Within GGA-PBE, Sn substituting for Al (10-fold site) in RuCuAl4 (space group R-3m) (1 in 16) (remark: doubtful: it includes the strain energy of another functional's geometry) is found to have a ΔE<sub>sub</sub> of 0.81 eV.

Within GGA-PBEsol, a sulfur dopant on a selenium site (SSe) in trigonal SnGe<sub>2</sub>SeTe<sub>2</sub> (space group No. 156) (substitution level 1/4) is found to have an a-axis lattice constant of 4.153 Å, a c lattice constant of 10.50 Å, an average distance from the dopant site to its 6 nearest neighbors of 2.872 Å and a change in cell volume per atom of -0.760 %.

A neutral missing oxygen atom (VO) (next to 1 Mo and 1 Re) in tetragonal MoReO<sub>6</sub> (space group No. 99) (32 atoms per supercell) was studied in r²SCAN, where its density of states within about 0.4 eV of the Fermi energy equals 0.213 states/eV per atom.

A (001)-oriented surface of delta′-dititanium nitride (4.4 Å thick) was studied in GGA-PBE, where its surface energy per unit area equals 1.71 J m-2.

A sheet of Sn2PtSSe5 (space group Cm) (2 layers) was studied in r²SCAN (remark: doubtful), where its ionization potential (IP) equals 6.00 eV.

A neutral missing oxygen atom (VO) (site 5 of 6) in monoclinic AlGa<sub>3</sub>O<sub>6</sub> (space group No. 8) (30-atom simulation cell, with respect to the elemental phases) was studied in GGA-PBE (remark: doubtful: it includes the strain energy of another functional's geometry), where its E<sub>form</sub> equals 4.28 eV.

A 2D sheet of rhombohedral indium(II) sulfide (space group No. 160) (2L) was studied in PBE+D3(BJ) (remark: doubtful: differences from other cells or methods may come from unequal k-meshes, smearings or other settings), where its cleavage energy E<sub>cl</sub> equals 0.31 J m-2.

A 2D sheet of plumbous bromide was studied in GGA-PBEsol, where its ionization potential (IP) equals 6.92 eV.

Within PBE+D3(BJ), a neutral W vacancy (site 2 of 3) in TaW3S8 (space group Pmm2) (24-atom cell) is found to have a density of states within about 0.4 eV of the Fermi energy of 0.543 states/eV per atom.

Within LDA, a (100)-oriented surface of rutile vanadium(IV) oxide (space group No. 136) (11.4 Å thick) (remark: doubtful: it includes the strain energy of another functional's geometry) is found to have a surface energy per unit area of 0.95 J m-2.

Y4MgZnSe8 (space group F-43m) was studied in GGA-PBE, where its density equals 4.589 g/cc, its ⟨d<sub>NN</sub>⟩ equals 2.652 Å, its a-axis lattice constant equals 11.60 Å, its average distance between Zn and its 4 nearest neighbours equals 2.546 Å and its average distance between Mg and its 4 nearest neighbours equals 2.602 Å.

Within GGA-PBEsol, a gold dopant on a nickel site (AuNi) (site 7 of 8) in monoclinic Ni<sub>8</sub>GeSi<sub>3</sub> (space group No. 6) (doped with 6.25% gold) is found to have a density of states within about 0.4 eV of the Fermi energy of 0.444 states/eV per atom.

tetragonal Nb<sub>4</sub>CN<sub>2</sub> (space group No. 119) was studied in GGA-PBE, where its density of states within about 0.2 eV of the Fermi energy equals 0.468 states/eV per atom.

A nitrogen dopant on a carbon site (NC) (site 1 of 5) in trigonal SnSi<sub>4</sub>C<sub>5</sub> (space group No. 156) (substitution level 1/20) was studied in GGA-PBEsol (remark: doubtful), where its ΔE<sub>sub</sub> equals -0.20 eV.

A (110)-oriented surface of monoclinic W<sub>6</sub>C<sub>5</sub> (space group No. 12) (8.7 Å thick) was studied in GGA-PBEsol, where its density of states within about 0.2 eV of the Fermi energy equals 0.371 states/eV per atom.

Within SevenNet-0 (machine-learned potential), the (001) surface of TiO2(B) (space group C2/m) (18.8 Å film) is found to have a surface energy per unit area of 0.36 J m-2. When TiO2 (rutile, P42/mnm) is measured, the mean surface energy is 2.2 J/m² (anhydrous surface).

Within PBE+D3(BJ), a (11-20)-oriented surface of hexagonal AlAg (space group No. 187) (4.5 Å thick) is found to have a work function of 4.40 eV.

Within PBE+U, a (110)-oriented surface of monoclinic manganese(II) pyrovanadate (space group No. 12) (10.0 Å thick) is found to have a total magnetic moment per atom of 0.91 μB/atom.

Within PBE+D3(BJ), a 2D sheet of monoclinic ZrHfS<sub>2</sub>Se<sub>2</sub> (space group No. 8) (1 ML) is found to have an E<sub>vac</sub> − E<sub>CBM</sub> of 5.15 eV.

Within PBE+D3(BJ), a 2D sheet of tetragonal anhydrous lithium hydroxide (space group No. 129) (5L) is found to have a cleavage energy E<sub>cl</sub> of 0.48 J m-2.

Within GGA-PBEsol, a neutral missing aluminum atom (VAl) in gamma-lithium aluminium oxide (32 atoms per supercell) is found to have a total magnetic moment per cell of 3 Bohr magnetons and a maximum atom-resolved spin moment of 0.509 Bohr magnetons.

Within GGA-PBEsol, a (11-20)-oriented surface of rhombohedral BiNaSe<sub>2</sub> (space group No. 160) (7.4 Å thick) is found to have a calculated lowest direct bandgap of 1.475 eV.

A 2D sheet of monoclinic MoWO<sub>6</sub> (space group No. 6) (2L) was studied in r²SCAN (remark: doubtful), where its E<sub>vac</sub> − E<sub>CBM</sub> equals 8.14 eV.

Within GGA-PBEsol, a (11-20)-oriented surface of rhombohedral sodium yttrium sulfide (space group No. 166) (3.9 Å thick) is found to have a surface energy per unit area of 0.73 J m-2.